{"compound": "crystalline Ta₃Be/a-HfO₂, with 4.5 interfacial O atoms per nm²", "method": "DFT (r2SCAN)", "remark": "a learned potential made the glass", "electrode work function (WF) after interface cleavage [eV]": 4.521, "W_sep (unrelaxed) [J m⁻²]": 3.620}
{"compound": "crystalline IrW/a-Al₂O₃", "method": "DFT (r2SCAN)", "remark": "a learned potential made the glass", "electrode work function (WF) after interface cleavage [eV]": 4.966, "W_sep (unrelaxed) [J m⁻²]": 2.584}